crystal; functional; remark; work of decohesion to relaxed, pristine free surfaces [J m⁻²]; single-crystal cleavage work parallel to the boundary planes [J m⁻²]
fcc Ir Σ9 (552)/(-1-12) [1-10] asymmetric tilt GB; r2SCAN; not checked against measurements; 4.48; 5.91